Computed values

Y2Co2Ga (C2/m), Pb substituting for Ga, 1 in 6 | BEEF-vdW | density of states N(E) averaged over approximately E_F ± 0.4 eV 0.940 states/eV per atom | spin polarisation near the Fermi level -20.00 % | maximum local spin moment 0.799 μ_B